According to PW6B95-D3(BJ)//ωB97X-D3(BJ) (ωB97X-V for some structures), the gas-phase oxidative addition Ru(C6H6) + NH3 → RuH(C6H6)(NH2) (remark: the same calculation in ωB97M-V missed its lab check on transition metals' reaction enthalpies) has a H(products) − H(reactants) at 298 K of -151.3 kJ/mol. According to rev-vdW-DF2//PBE0-D3(BJ), the gas-phase reaction AlH2(Me-amd) → AlH(Me-amd) + H (Me-amd: N,N'-dimethylacetamidinate) (remark: not checked against measurements) has a 298 K enthalpy of reaction of 354.4 kJ/mol. At the CCSD(T)//ωB97X-D3(BJ) level, the homogeneous gas-phase protolytic reaction between TaI₅ and HCl producing TaClI₄ and HI (remark: the same calculation in ωB97M-V missed its lab check on transition metals' reaction enthalpies) shows a H(products) − H(reactants) at 298 K of -8.8 kJ/mol. According to r²SCAN-D4//PBE0-D3(BJ), the gas-phase reaction Ir(thd)(cod) + NH3 → Ir(NH2)(cod) + Hthd (cod: 1,5-cyclooctadiene, thd: 2,2,6,6-tetramethyl-3,5-heptanedionato) (remark: not checked against measurements; a species has a lower, rearranged form) has a molar enthalpy of reaction, Δ_rH_m, at 298 K of 177.8 kJ/mol. At the r²SCAN-D4//ωB97X-D3(BJ) level, the gas-phase oxidative addition Cu(hfac) + Si2H6 → Cu(SiH3)2(hfac) (hfac: hexafluoroacetylacetonate) (remark: the same calculation in ωB97M-V missed its lab check on transition metals' reaction enthalpies; the bond is only partly broken in the product) shows a H(products) − H(reactants) at 298 K of -124.5 kJ/mol. At the PBE0-D3(BJ) level, the gas-phase reaction AsH2(OEt) → AsH3 + MeCHO (remark: not checked against measurements) shows a molar enthalpy of reaction, Δ_rH_m, at 298 K of 44.7 kJ/mol and a molar reaction entropy Δ_rS_m at 298 K and 1 bar of 159 J/(mol K). At the r²SCAN-D4//PBE0-D3(BJ) level, the gas-phase reaction Ir(C5Me5)(CO)2 + H2 → IrH(CO)2 + C5Me5H (remark: not checked against measurements) shows a molar enthalpy of reaction, Δ_rH_m, at 298 K of 211.5 kJ/mol. At the CCSD(T)//ωB97X-D3(BJ) level, the gas-phase ligand exchange Hf(CH3O)4 + Si2H6 → HfH(CH3O)3 + CH3OSiH2SiH3 (remark: not checked against measurements) shows a H(products) − H(reactants) at 298 K of 83.8 kJ/mol. At the ωB97M(2)//PBE0-D3(BJ) level, the gas-phase reaction NiBr2 + H2 → NiHBr + HBr (remark: not checked against measurements; the program warned about an electronic state) shows a molar enthalpy of reaction, Δ_rH_m, at 298 K of 157.2 kJ/mol. According to r²SCAN-D4//PBE0-D3(BJ), the gas-phase reaction Zr(OEt)4 + NH3 → Zr(NH2)(OEt)3 + EtOH (remark: not checked against measurements) has a molar enthalpy of reaction, Δ_rH_m, at 298 K of 79.8 kJ/mol. At the ωB97M-V//PBE0-D3(BJ) level, the gas-phase reaction Lu(NEtMe)3 → Lu(NHMe)(NEtMe)2 + C2H4 (remark: not checked against measurements) shows a molar enthalpy of reaction, Δ_rH_m, at 298 K of 83.7 kJ/mol, a G(products) − G(reactants) at 298 K and 1 bar of 29 kJ/mol, a G(products) − G(reactants) at 500 K and 1 bar of -9 kJ/mol and a G(products) − G(reactants) at 700 K and 1 bar of -47 kJ/mol. At the PBE0-D3(BJ)//ωB97X-D3(BJ) level, the gas-phase oxygen transfer Ir(acac)(CO) + N2O → IrO(acac)(CO) + N2 (acac: acetylacetonate) (remark: the same calculation in ωB97M-V missed its lab check on transition metals' reaction enthalpies; strong spin-orbit coupling is left out) shows a H(products) − H(reactants) at 298 K of -203.0 kJ/mol. According to r²SCAN-D4//PBE0-D3(BJ), the gas-phase reaction Al(N(CH3)2)2Br → AlH(N(CH3)2)Br + CH3NCH2 (remark: not checked against measurements) has a 298 K enthalpy of reaction of 169.6 kJ/mol. According to r²SCAN-D4//ωB97X-D3(BJ), the gas-phase reaction Si(CH3)3(N(CH3)2) + Si(NH2)(OSiH3)3 → Si(CH3)3(NH2) + Si(OSiH3)3(N(CH3)2) (second reactant: a molecular model of an amino group on oxide; surface modeled: silicon oxynitride) (remark: not checked against measurements) has a H(products) − H(reactants) at 298 K of -3.5 kJ/mol. At the ωB97M-V//PBE0-D3(BJ) level, the gas-phase reaction SiMe3(NEt2) → SiHMe3 + EtN=CHMe (remark: not checked against measurements) shows a molar enthalpy of reaction, Δ_rH_m, at 298 K of 129.5 kJ/mol, a G(products) − G(reactants) at 298 K and 1 bar of 77 kJ/mol, a G(products) − G(reactants) at 500 K and 1 bar of 39 kJ/mol and a G(products) − G(reactants) at 700 K and 1 bar of 1 kJ/mol. According to PW6B95-D3(BJ)//ωB97X-D3(BJ), the gas-phase abstraction Ru(PhEt)(chd) + CH3 → Ru(cyclo[C(CH2CH2)CHCHCHCHCH])(chd) + CH4 (PhEt: ethylbenzene, chd: 1,3-cyclohexadiene) (remark: the same calculation in ωB97M-V missed its lab check on transition metals' reaction enthalpies) has a H(products) − H(reactants) at 298 K of -20.6 kJ/mol. At the PBE0-D3(BJ)//ωB97X-D3(BJ) level, the gas-phase protolysis CoCp2 + CH3OH → Co(CH3O)Cp + CpH (remark: the same calculation in ωB97M-V missed its lab check on transition metals' reaction enthalpies) shows a H(products) − H(reactants) at 298 K of 87.7 kJ/mol. At the CCSD(T)//ωB97X-D3(BJ) level, the homogeneous gas-phase protolytic reaction between NbBr₅ and CH₃OH producing Nb(CH₃O)Br₄ and HBr (remark: the same calculation in ωB97M-V missed its lab check on transition metals' reaction enthalpies) shows a H(products) − H(reactants) at 298 K of -42.6 kJ/mol. According to r²SCAN-D4//PBE0-D3(BJ), the gas-phase reaction ZnH2 + HF → ZnHF + H2 (remark: not checked against measurements) has a molar enthalpy of reaction, Δ_rH_m, at 298 K of -81.9 kJ/mol. According to r²SCAN-D4//PBE0-D3(BJ), the gas-phase reaction Y(NMe2)3 + H2O → Y(NMe2)2(OH) + HNMe2 (remark: not checked against measurements) has a molar enthalpy of reaction, Δ_rH_m, at 298 K of -75.2 kJ/mol. At the PBE0-D3(BJ)//ωB97X-D3(BJ) level, the homogeneous gas reaction TiI₄ + SiH₂ → Ti(SiH₂I)I₃ (bond insertion) (remark: the same calculation in ωB97M-V missed its lab check on transition metals' reaction enthalpies) shows a H(products) − H(reactants) at 298 K of -178.4 kJ/mol. At the ωB97M-V//ωB97X-D3(BJ) level, RhCl(PF₃) + N₂O → RhOCl(PF₃) + N₂ (O transfer, gas phase) (remark: this method missed its lab check on transition metals' reaction enthalpies) shows a H(products) − H(reactants) at 298 K of -147.4 kJ/mol, a free enthalpy of reaction Δ_rG at 100 °C and 1 bar of -150.1 kJ/mol, a free enthalpy of reaction Δ_rG at 200 °C and 1 bar of -150.9 kJ/mol, a free enthalpy of reaction Δ_rG at 300 °C and 1 bar of -151.7 kJ/mol and a free enthalpy of reaction Δ_rG at 400 °C and 1 bar of -152.7 kJ/mol. According to r²SCAN+rVV10//PBE0-D3(BJ), the gas-phase reaction CHCCHO → CHCCO + H has a 298 K enthalpy of reaction of 330.4 kJ/mol. According to ωB97M-V//ωB97X-D3(BJ), the gas-phase reaction MoCl5 + C6H5OH → Mo(OC6H5)Cl4 + HCl (second reactant: a molecular model of a phenolic hydroxyl; surface modeled: an oxidised carbon mask, or a resist) (remark: not checked against measurements) has a H(products) − H(reactants) at 298 K of -32.2 kJ/mol, a free enthalpy of reaction Δ_rG at 100 °C and 1 bar of -22.5 kJ/mol, a free enthalpy of reaction Δ_rG at 200 °C and 1 bar of -19.0 kJ/mol, a free enthalpy of reaction Δ_rG at 300 °C and 1 bar of -15.4 kJ/mol and a free enthalpy of reaction Δ_rG at 400 °C and 1 bar of -11.8 kJ/mol. According to ωB97M-V//ωB97X-D3(BJ), the gas-phase ligand exchange Rh(acac)3 + BH3 → RhH(acac)2 + BH2OC(CH3)(CHC(CH3)(O)) (acac: acetylacetonate) (remark: not checked against measurements) has a H(products) − H(reactants) at 298 K of -112.8 kJ/mol, a free enthalpy of reaction Δ_rG at 100 °C and 1 bar of -130.5 kJ/mol, a free enthalpy of reaction Δ_rG at 200 °C and 1 bar of -136.1 kJ/mol, a free enthalpy of reaction Δ_rG at 300 °C and 1 bar of -141.8 kJ/mol and a free enthalpy of reaction Δ_rG at 400 °C and 1 bar of -147.5 kJ/mol. According to rev-vdW-DF2//PBE0-D3(BJ), the gas-phase reaction WOF4 → WOF3 + F has a 298 K enthalpy of reaction of 573.0 kJ/mol. According to r²SCAN-D4//ωB97X-D3(BJ), the homogeneous gas-phase protolytic reaction between PtCl₂(CO)₂ and CH₃OH producing Pt(CH₃O)Cl(CO)₂ and HCl (remark: the same calculation in ωB97M-V missed its lab check on transition metals' reaction enthalpies) has a H(products) − H(reactants) at 298 K of 64.2 kJ/mol. At the PW6B95-D3(BJ)//ωB97X-D3(BJ) level, the ligand-exchange pathway from WF₆ + Si₂H₆ to WHF₅ + SiH₃SiH₂F in the gas phase (remark: not checked against measurements) shows a H(products) − H(reactants) at 298 K of 54.7 kJ/mol. At the RPBE//PBE0-D3(BJ) level, the gas-phase reaction tmeda → 2 CH3N(CH2)CH3 (tmeda: tetramethylethylenediamine) (remark: not checked against measurements) shows a 298 K enthalpy of reaction of 223.6 kJ/mol. According to ωB97M-V//PBE0-D3(BJ), the gas-phase reaction Al(CH3)2Cp → AlCp + C2H6 (remark: not checked against measurements) has a 298 K enthalpy of reaction of 48.2 kJ/mol. According to ωB97M-V//ωB97X-D3(BJ), the gas-phase insertion RhCl3 + SiH2 → Rh(SiH2Cl)Cl2 (remark: this method missed its lab check on transition metals' reaction enthalpies; a ground state's spin is unsure) has a H(products) − H(reactants) at 298 K of -409.5 kJ/mol, a free enthalpy of reaction Δ_rG at 100 °C and 1 bar of -356.3 kJ/mol, a free enthalpy of reaction Δ_rG at 200 °C and 1 bar of -341.4 kJ/mol, a free enthalpy of reaction Δ_rG at 300 °C and 1 bar of -326.6 kJ/mol and a free enthalpy of reaction Δ_rG at 400 °C and 1 bar of -311.8 kJ/mol. According to ωB97M-V//ωB97X-D3(BJ), the gas-phase reaction Si(OCH3)3(CH2CH2CH3) + Si(O)(OSiH3)3 → Si(OCH3)3(CH2CH2CH2) + Si(OH)(OSiH3)3 (second reactant: a molecular model of a non-bridging oxygen, which is an Si-O radical; surface modeled: silica) (remark: not checked against measurements) has a H(products) − H(reactants) at 298 K of -85.8 kJ/mol, a free enthalpy of reaction Δ_rG at 100 °C and 1 bar of -86.7 kJ/mol, a free enthalpy of reaction Δ_rG at 200 °C and 1 bar of -87.7 kJ/mol, a free enthalpy of reaction Δ_rG at 300 °C and 1 bar of -89.0 kJ/mol and a free enthalpy of reaction Δ_rG at 400 °C and 1 bar of -90.5 kJ/mol.